- a shorted capacitor of polar (Pca21) Hf0.5Zr0.5O2 (001) between W(110) electrodes, 8 cation planes thick, ordered alloy, bcc W strained to fit the film, abrupt single-domain model, polarization counted from cubic fluorite, with Ti in place of the metal of the electrode's first plane at its top interface, at the bottom electrode: LDA on r²SCAN+rVV10 geometries (remark: the same calculation in r2SCAN+rVV10 missed its lab check; a band edge is near the Fermi level in r2SCAN+rVV10, so carriers may spill into the film; electrons in the film probably pin an interface's barrier; includes any change in the interface's bonding) Δφ$_{Bn}$ on switching P from pointing toward the electrode to pointing away from it -0.62 eV
- Pt(111)/Pca2_1-Hf$_{0.5}$Zr$_{0.5}$O$_2$(111)/Pt(111) junction in short circuit, 6 cation planes thick, ordered alloy, fcc Pt strained to fit the film, abrupt single-domain model, polarization counted from cubic fluorite, with 1/2 O removed for each outermost cation at its top interface, at the bottom electrode: RPBE on r²SCAN+rVV10 geometries (remark: the same calculation in r2SCAN+rVV10 missed its lab check; an electrode reconstructed; includes any change in the interface's bonding) Δφ$_{Bn}$ on switching P from pointing toward the electrode to pointing away from it 0.06 eV